Computed values

| Formula | Case | Functional | Remark | Quadrupole coupling C_Q of ¹⁷O [MHz] |
|---|---|---|---|---|
| amorphous In-Ga-Zn oxide (In:Ga:Zn = 2:3:1) | O atom (bonded to 1 In and 2 Ga; 2.98 Å from the defect) at an O vacancy holding one H (charge +1; as H on metal; the missing O was bonded to 1 In and 2 Ga; nearest metals Ga at 1.7 Å, In at 2.0 Å, Ga at 2.8 Å, Ga at 2.9 Å and Ga at 3.3 Å) | LAK on r2SCAN geometries | such values missed their lab check; a learned potential made the glass | -2.81 |